Task: estimate the r²SCAN+rVV10 result for ZrSe2 (0001) deposited on InGaN2 (010) [wurtzite (10-10)].
Answer: work of separation (WoS) 0.596 J m⁻², shortest nearest-neighbor distance across the interface 2.73 Å and interface dipole potential 0.390 eV

Q: What does r²SCAN+rVV10 give for Hf3AlN (001) deposited on orthorhombic SrZrO3 (001) (remark: this method failed a lab check: work of separation)?
A: The work of separation (WoS) is 2.25 J m⁻².

Task: estimate the r²SCAN+rVV10 result for Al (100) deposited on Ni3Se2 (10-11), fit 2.
Answer: work of separation (WoS) 1.67 J m⁻², shortest nearest-neighbor distance across the interface 2.32 Å and contact potential difference -0.289 eV

Q: What does r²SCAN+rVV10 give for In (101) deposited on AuSn4 (001), fit 4?
A: The work of separation (WoS) is 0.999 J m⁻², the shortest nearest-neighbor distance across the interface is 2.92 Å and the contact potential difference is -0.309 eV.